- AlRe2 in I4/mmm, No. 139, Re-rich by 0.2 at.%: RPBE + transition-state theory with r²SCAN vibrations (remark: the same calculation in r2SCAN missed its lab check on diffusion in compounds; a lower path may exist) Ea of Re net-transport diffusivity (not tracer) at 300 °C, ∥ c 5.93 eV, log₁₀(Dc / cm² s⁻¹) for net Re transport at 100 °C (non-tracer) -80.8, log₁₀(Dc / cm² s⁻¹) for net Re transport at 300 °C (non-tracer) -53.1, log₁₀(Dc / cm² s⁻¹) for net Re transport at 400 °C (non-tracer) -45.3